compound; symmetry; case; method; remark; result
K2NaYF6; Fm-3m; -; GGA-PBE; doubtful; directional harmonic mean hole mass ⟨1/mh*⟩⁻¹ 4.500 m_0
Sr2HfTiO6; P4/mmm; +1.5% uniaxial strain along [100]; GGA-PBEsol; -; "directional harmonic mean hole mass ⟨1/mh*⟩⁻¹ 1.228 m_0; strain energy 2.202 meV per atom; axial stress under uniaxial loading (tensile positive) 3.865 GPa"
Ta2ZrCaO8; C2, monoclinic; (100) in-plane biaxial strain of -0.5%; GGA-PBEsol; -; "directional harmonic mean hole mass ⟨1/mh*⟩⁻¹ 1.931 m_0; strain energy 0.748 meV per atom; average in-plane stress (tensile positive) -1.753 GPa"
SrCaAsI; Pmm2; +0.5% biaxial strain in the (001) plane; r²SCAN; -; directional harmonic mean hole mass ⟨1/mh*⟩⁻¹ 0.898 m_0
AlAuC2O6; R-3, rhombohedral; -; DFT-LDA; doubtful; directional harmonic mean hole mass ⟨1/mh*⟩⁻¹ 2.795 m_0
AgTaO3; Pm-3m; -; GGA-PBE; -; directional harmonic mean hole mass ⟨1/mh*⟩⁻¹ 1.701 m_0
PbCsClBr2; P4/mmm, tetragonal; -; MS2; -; directional harmonic mean hole mass ⟨1/mh*⟩⁻¹ 0.134 m_0
Zn5CaO6; P31m, trigonal; -; GGA-PBE; -; directional harmonic mean hole mass ⟨1/mh*⟩⁻¹ 0.725 m_0
Mo3WS2Se6; Cm, monoclinic; (100) in-plane biaxial strain of -4.5%; r2SCAN+D3(BJ); -; "directional harmonic mean hole mass ⟨1/mh*⟩⁻¹ 0.795 m_0; strain energy 67.25 meV per atom; average in-plane stress (tensile positive) -12.92 GPa"
AlInZn3O6; R3m, rhombohedral; -; r2SCAN+D3(BJ); -; directional harmonic mean hole mass ⟨1/mh*⟩⁻¹ 1.178 m_0
cubic double perovskite TaBiBa2O6; -; +2% axial strain in the [111] direction; r²SCAN; -; "directional harmonic mean hole mass ⟨1/mh*⟩⁻¹ 0.363 m_0; strain energy 2.156 meV per atom; axial stress under uniaxial loading (tensile positive) 2.090 GPa"
TiZrBa2O6; Fm-3m, cubic; (001) in-plane biaxial strain of +1.5%; GGA-PBEsol; doubtful; directional harmonic mean hole mass ⟨1/mh*⟩⁻¹ 1.218 m_0
SnSi5C6; P3m1; +2.4% uniaxial strain along [0001]; DFT-LDA; -; directional harmonic mean hole mass ⟨1/mh*⟩⁻¹ 0.564 m_0
Zr2HfS6; P-3m1, trigonal; shear strain of +1.5% between the [1-100] and [11-20] directions; rev-vdW-DF2; -; "directional harmonic mean hole mass ⟨1/mh*⟩⁻¹ 0.697 m_0; strain energy 0.893 meV per atom; τ_shear 0.841 GPa"
layered NbLiO2; -; -3.6% axial strain in the [0001] direction; GGA-PBE; -; "directional harmonic mean hole mass ⟨1/mh*⟩⁻¹ 0.608 m_0; strain energy 10.35 meV per atom; axial stress under uniaxial loading (tensile positive) -9.118 GPa"
Sn4SSe2Te; Pm, monoclinic; -; rev-vdW-DF2; -; directional harmonic mean hole mass ⟨1/mh*⟩⁻¹ 0.494 m_0
Al4Se3S; P3m1, trigonal; -; r2SCAN+rVV10; -; "directional harmonic mean hole mass ⟨1/mh*⟩⁻¹ 0.535 m_0; polycrystalline shear modulus in the Voigt-Reuss-Hill approximation 19.30 GPa; Hill-averaged Young's modulus 48.26 GPa; elastic stiffness constant C11 104.7 GPa; elastic stiffness constant C12 28.67 GPa"
Ba2CdHgS4; Pmn21; -; GGA-PBEsol; -; directional harmonic mean hole mass ⟨1/mh*⟩⁻¹ 0.692 m_0
RbCsF2; P4/mmm, tetragonal; -; rSCAN; doubtful; directional harmonic mean hole mass ⟨1/mh*⟩⁻¹ 1.818 m_0
Y2GeO5; C2/c, monoclinic; (001) in-plane biaxial strain of -1.6%; GGA-PBE; -; "directional harmonic mean hole mass ⟨1/mh*⟩⁻¹ 1.764 m_0; strain energy 4.546 meV per atom; average in-plane stress (tensile positive) -2.988 GPa"
InSbSeTe2; -; sheet; GGA-PBE; doubtful; directional harmonic mean hole mass ⟨1/mh*⟩⁻¹ 0.393 m_0
matlockite (PbFCl); -; ε_biax = +3% in the (001) plane, all other strains zero; GLLB-SC; -; directional harmonic mean hole mass ⟨1/mh*⟩⁻¹ 1.810 m_0
Zn2Mg2TeSe3; Fmm2, orthorhombic; -; PBE+D3(BJ); -; directional harmonic mean hole mass ⟨1/mh*⟩⁻¹ 0.369 m_0
Sc2InAlN4; Cmmm; -; GGA-PBE; -; "directional harmonic mean hole mass ⟨1/mh*⟩⁻¹ 0.292 m_0; polycrystalline shear modulus in the Voigt-Reuss-Hill approximation 133.2 GPa; Hill-averaged Young's modulus 325.1 GPa"
SnGe2Si2; Cm, monoclinic; -; GLLB-SC; -; directional harmonic mean hole mass ⟨1/mh*⟩⁻¹ 0.118 m_0
KRbO8Br2; R3m, rhombohedral; -; DFT-LDA; doubtful; directional harmonic mean hole mass ⟨1/mh*⟩⁻¹ 1.889 m_0
Li5PS4Cl2; Amm2, orthorhombic; +0.75% axial strain in the [010] direction; rev-vdW-DF2; -; "directional harmonic mean hole mass ⟨1/mh*⟩⁻¹ 1.467 m_0; strain energy 0.131 meV per atom; axial stress under uniaxial loading (tensile positive) 0.320 GPa"
WTiO5; Pmc2_1, orthorhombic; -; GGA-PBEsol; doubtful; directional harmonic mean hole mass ⟨1/mh*⟩⁻¹ 3.685 m_0
Sr2PbZrO6; Fm-3m; at 2.5 GPa; GGA-PBEsol; doubtful; directional harmonic mean hole mass ⟨1/mh*⟩⁻¹ 1.228 m_0
Sn2BiKO6; P4/mmm, tetragonal; -; GGA-PBEsol; doubtful; directional harmonic mean hole mass ⟨1/mh*⟩⁻¹ 1.573 m_0
BaS2; C2/c; +6.75% shear strain between [100] and [010]; AM05; doubtful; directional harmonic mean hole mass ⟨1/mh*⟩⁻¹ 1.388 m_0
GeBi3SbS7; P3m1, trigonal; (0001) in-plane biaxial strain of -2%; WC; -; directional harmonic mean hole mass ⟨1/mh*⟩⁻¹ 0.412 m_0